Simulation summary

FeVO3 (C2/m, no. 12); r2SCAN meta-GGA; magnetic moment 0.60 μ_B/atom; vs lab value: FeVO3 (phase not stated): saturation moment per atom = 0.03 μB (4.2 K, at 11 kG, weak net moment, vibrating coil magnetometer)
Ni3GeS5 (P212121); r2SCAN+rVV10; maximum local magnetic moment 0.99 μ_B; magnetic polarization J 0.00 T; energy by which FM order is favored over the best competing order -28 meV per magnetic atom
CaNiSnN2 (P2_1/c, no. 14); the learned potential PET-OMATPES, at its own relaxed structure and not DFT's; equilibrium volume predicted by a machine-learned interatomic potential 14.41 Å3/atom; E_f (MLIP energies, MLIP-relaxed geometries) -0.219 eV/atom; MLIP energy above competing phases (MLIP-relaxed structures) 281 meV per atom
CuSi2 (Cmcm, no. 63); r2SCAN meta-GGA; formation energy from the elements 0.17 eV/atom
Mg3MoN4 (P2/c, no. 13), (10-1) slab; r2SCAN meta-GGA; ionization potential (IP) 4.53 eV
Cr2Ga3Si (Cmcm); r2SCAN meta-GGA; magnetic moment 0.00 μ_B/atom
RhAu3Sb2 (P21/m); r2SCAN+rVV10; formation energy from the elements -0.20 eV/atom
LaMoS3 (Pnma, no. 62); r2SCAN+rVV10; density ρ 5.55 g/cm^3; cohesive energy per atom 5.57 eV/atom
Sc2Ti3Sb2S12 (C2/m, no. 12); HSE06+D3; calculated Eg 0.77 eV
Pt2Ga2Te5 (P3m1, no. 156); r2SCAN+rVV10; formation energy from the elements -0.41 eV/atom
Fe3Ga4Al3 (Im-3m), double counting: fixed, bands: pbesol, kelvin: 600; PBEsol+DMFT at 600 K with a fixed double counting, paramagnetic; Eg (DMFT, paramagnetic) 0.0 eV; effective mass enhancement from dynamical mean-field theory 2.11; DMFT electronic specific heat coefficient per formula unit 38.1 mJ/(mol K²); largest PM-state long-lived site magnetic moment along one axis calculated with DMFT 0.94 μ_B; largest instantaneous local magnetic moment along one axis from DMFT 1.88 μ_B
Sc2O3 (R-3c); HSE06 hybrid DFT; formation energy from the elements -3.70 eV/atom; vs lab value: Sc2O3 (cubic, Ia-3): formation enthalpy = -1909 kJ/mol, or -3.957 eV/atom
NaLiCuOF2 (P1, no. 1); r2SCAN meta-GGA; density ρ 4.03 g/cm^3; formation energy ΔEcp relative to the most competing phases 147 meV per atom; cohesive energy per atom 4.01 eV/atom; DOS(EF) 0.04 per eV per atom
B8O3S6 (C2); r2SCAN+rVV10; average volume per atom 14.1 Å3/atom
TaCo3CuAs4 (R3m, no. 160); r2SCAN+rVV10; maximum local magnetic moment 1.56 μ_B; magnetic polarization J 0.00 T; absolute value of the spin polarization at EF 0.00 %; energy by which FM order is favored over the best competing order -28 meV per magnetic atom
CBi (C2/m, no. 12); r2SCAN+rVV10; average volume per atom 23.0 Å3/atom